Computed values

Formula & Functional & Remark & Result \\
\hline
Sc4C3(100) covered by TaC(100) & r²SCAN+rVV10 with HSE06 band edges & this method failed a lab check: a barrier's change between two metals on one substrate & ΦBn 0.865 eV; ΦBp 0.104 eV \\
RuAl(110) on Al2O3(0001) (corundum structure) & r²SCAN+rVV10 with HSE06 band edges & - & ΦBn 5.07 eV \\
NaInS2(10-14) covered by RuAl(100) & r²SCAN+rVV10 with HSE06 band edges & this method failed a lab check: a barrier's change between two metals on one substrate & ΦBn 0.392 eV; ΦBp 2.41 eV \\
Ba2MgWO6(100) covered by Fe(100) & r²SCAN+rVV10 with HSE06 band edges & this method failed a lab check: a barrier's change between two metals on one substrate & ΦBn 1.25 eV; ΦBp 3.04 eV \\
RbO(011) covered by PdCu3(110) & r²SCAN+rVV10 with HSE06 band edges & this method failed a lab check: a barrier's change between two metals on one substrate & ΦBn 2.01 eV; ΦBp 1.49 eV \\
Ca2Sn(100) covered by Al(111) & r²SCAN+rVV10 with HSE06 band edges & this method failed a lab check: a barrier's change between two metals on one substrate & ΦBn 0.320 eV; ΦBp 0.0591 eV \\
Cu2MgSiSe4(110) covered by 1T'-MoTe2(001) & r²SCAN+rVV10 with HSE06 band edges & this method failed a lab check: a barrier's change between two metals on one substrate & ΦBn 1.56 eV; ΦBp 0.555 eV \\
ScBO3(10-14) covered by Ag(111) & r²SCAN+rVV10 with HSE06 band edges & this method failed a lab check: a barrier's change between two metals on one substrate & ΦBn 2.00 eV; ΦBp 4.32 eV \\
Al on Cd2SeTe(001) & r²SCAN with HSE06 band edges & this method failed a lab check: a barrier's change between two contacts on one III–V crystal; this method failed a lab check: a barrier's change between two nitrides or other such compounds on Si or Ge & ΦBn -0.0913 eV; ΦBp 1.19 eV \\
cubic PbTiO3(110) covered by WTe2(001) & r²SCAN+rVV10 with HSE06 band edges & this method failed a lab check: a barrier's change between two metals on one substrate & ΦBn 0.947 eV; ΦBp 1.76 eV \\
Nb2O5(100) covered by ScPd3(111) & r²SCAN+rVV10 with HSE06 band edges & this method failed a lab check: a barrier's change between two metals on one substrate & ΦBn 0.263 eV; ΦBp 3.84 eV \\
cubic CdSe(110) covered by TiAlN2(110) [rock salt (100)], coincidence cell 2 & r²SCAN+rVV10 with HSE06 band edges & this method failed a lab check: a barrier's change between two metals on one substrate & ΦBn -0.267 eV; ΦBp 1.66 eV \\
Fm-3m Au(100) on Cmce Ba2PdF6(100) & r²SCAN+rVV10 with HSE06 band edges & this method failed a lab check: a barrier's change between two metals on one substrate & ΦBn 1.01 eV; ΦBp 3.01 eV \\
Ba2ZnO3(001) covered by LaMg(100) & r²SCAN+rVV10 with HSE06 band edges & this method failed a lab check: a barrier's change between two metals on one substrate & ΦBn 0.273 eV; ΦBp 4.20 eV \\
Ba/Ga2AsP(001) Schottky junction & r²SCAN with HSE06 band edges & this method failed a lab check: a barrier's change between two contacts on one III–V crystal; this method failed a lab check: a barrier's change between two nitrides or other such compounds on Si or Ge & ΦBn 1.11 eV; ΦBp 0.701 eV \\
K2O(111) covered by Al(110) & r²SCAN+rVV10 with HSE06 band edges & this method failed a lab check: a barrier's change between two metals on one substrate & ΦBn 2.51 eV; ΦBp 0.701 eV \\
Ir(111) on PbO(001) (litharge structure) & r²SCAN+rVV10 with HSE06 band edges & - & ΦBn 0.780 eV \\
rhombohedral InSe(0001) covered by Mo(110) & r²SCAN+rVV10 with HSE06 band edges & this method failed a lab check: a barrier's change between two metals on one substrate & ΦBn 0.745 eV; ΦBp 0.379 eV \\
YF3(010)–Ga(010) interface & r²SCAN+rVV10 with HSE06 band edges & - & ΦBn 4.04 eV \\
Ta2O5(100) covered by Sn(100) & r²SCAN+rVV10 with HSE06 band edges & this method failed a lab check: a barrier's change between two metals on one substrate & ΦBn 0.298 eV; ΦBp 4.39 eV \\
P42/mnm RuO2(100) on R-3 BiI3(01-12) & r²SCAN+rVV10 with HSE06 band edges & this method failed a lab check: a barrier's change between two metals on one substrate & ΦBn 0.855 eV; ΦBp 1.15 eV \\
Sb on InAlP2(001) & r²SCAN with HSE06 band edges & this method failed a lab check: a barrier's change between two contacts on one III–V crystal; this method failed a lab check: a barrier's change between two nitrides or other such compounds on Si or Ge & ΦBn 1.13 eV; ΦBp 1.10 eV \\
Fm-3m Ag(110) on F-43m AlAs(110) & r²SCAN+rVV10 with HSE06 band edges & this method failed a lab check: a barrier's change between two metals on one substrate & ΦBn 0.993 eV; ΦBp 0.987 eV \\
In2Se3(10-10) covered by Ag(110) & r²SCAN+rVV10 with HSE06 band edges & this method failed a lab check: a barrier's change between two metals on one substrate & ΦBn 0.677 eV; ΦBp 1.19 eV \\